Task: estimate the LAK ΔSCF on r2SCAN geometries result for the nearest metal to an H on metal at an O vacancy holding one H (charge +1) in amorphous Ga-Zn-O with Ga:Zn = 1:5 (remark: not checked against measurements; a learned potential made the glass; some sites include a lasting rearrangement of the glass).
Answer: scatter (1σ) of the core-level Zn 2p binding-energy shift (over 4 sites where that is Zn) 0.31 eV

Q: What does LAK ΔSCF on r2SCAN geometries give for the nearest metal to an H on metal at an O vacancy holding two H (charge +2) in amorphous In-Zn-O with In:Zn = 1:3 (remark: not checked against measurements; a learned potential made the glass)?
A: The scatter (1σ) of the core-level Zn 2p binding-energy shift (over 4 sites where that is Zn) is 0.31 eV.

Task: estimate the r2SCAN ΔSCF result for the metal atom (of those within 4 Å) whose 1s level changes most at an O vacancy (charge +2) in amorphous In-Ga-Zn oxide (In:Ga:Zn = 2:1:1) (remark: not checked against measurements; a learned potential made the glass; some sites aren't minima in HSE06; most sites include a lasting rearrangement of the glass).
Answer: scatter (1σ) of the core-level Zn 2p binding-energy shift (over 9 sites where that is Zn) 0.16 eV

Q: What does HSE06 ΔSCF on r2SCAN geometries give for the nearest metal to an H on metal at an O vacancy holding one H (charge -1; with two electrons trapped on metals) in am-InGaZnO4 (remark: not checked against measurements; a learned potential made the glass; some sites may ionize in a larger cell; some sites include a lasting rearrangement of the glass; most sites are probably less stable than at charge +1)?
A: The scatter (1σ) of the core-level Zn 2p binding-energy shift (over 15 sites where that is Zn) is 0.20 eV.

Task: estimate the LAK ΔSCF on r2SCAN geometries result for the nearest metal to an H on metal at interstitial H (charge -1) in amorphous In-Zn-O with In:Zn = 1:1 (remark: not checked against measurements; a learned potential made the glass; some sites may ionize in a larger cell; some sites include a lasting rearrangement of the glass; most sites probably have a lower form).
Answer: scatter (1σ) of the core-level Zn 2p binding-energy shift (over 10 sites where that is Zn) 0.29 eV